Calculations on In2AlGa3P4Sb2 in Cm, monoclinic with DFT (LDA) (remark: doubtful: it includes the strain energy of another functional's geometry) yield a formation energy referenced to the Cm phases of InGa2P2Sb and InAl2P2Sb of 10.64 meV/atom.
With rSCAN, we obtain for InAlGaP2Sb in Cm, monoclinic (remark: doubtful: it includes the strain energy of another functional's geometry) a formation energy referenced to the Cm phases of InGa2P2Sb and InAl2P2Sb of 11.50 meV/atom.